Simulation summary

| crystal | case | functional | remark | result |
|---|---|---|---|---|
| dried amorphous SiO2, with strained, exposed Si and 1.4 free OH per nm² | band of the Si-O stretch of OH bonded to Si (mixed with the motion of the slab's own bonds; one mode per cell) at the reacting site before the step O-H* + HfCl4 → O-HfCl3* + HCl, 1.5 nm² cell | rev-vdW-DF2 | not checked against measurements; one small patch, and a learned potential made the glass | infrared intensity (per cell, field normal to the surface) 13 km/mol |
| H/Si(100)-(2×1) at 1 ML coverage (one H on each dimerized Si) | band of the bend of CH bonded to two C and Hf (the 5th highest in wavenumber of 6 such; 2 modes per cell) at the reacting site after the step Si-H* + HfCp(NMe2)3 → Si-Hf(C5H5)(NMe2)2* + HNMe2, 1.2 nm² cell | DFT-PBEsol | not checked against measurements; the product may have lower forms; rough, from few k-points | infrared intensity (per cell, summed over both in-plane directions) 7.1 km/mol |
| β-Si3N4(0001) with 6.0 NH2 and 6.0 NH per nm² | band of the symmetric N-H stretch of weakly hydrogen-bonded NH2 bonded to Si (2 modes per cell) at the reacting site before the step N-H* + SiMe3Cl → N-SiMe2Cl* + CH4, 1.5 nm² cell | DFT-PBEsol | not checked against measurements | infrared intensity (per cell, field normal to the surface) 4.0 km/mol |